MgAuAl4Ge2 in R-3m; r2SCAN; interband contribution to ε_2 at 3 eV: 31; interband contribution to ε_2 at 5 eV: 7.7